Simulation summary

Formula & Symmetry & Method & Remark & Highest-frequency Γ mode without LO–TO splitting [1/cm] \\
\hline
cubic Ge7 Ir3 & #229 & r²SCAN & without LO-TO splitting & 283 \\
monoclinic Co1 F5 Sr1 & #15 & r2SCAN+U & without LO-TO splitting & 597 \\
tetragonal Be1 Cd1 S2 & #115 & r²SCAN & without LO-TO splitting & 535 \\
PuPO4 & P21/c & r²SCAN & without LO-TO splitting & 1083 \\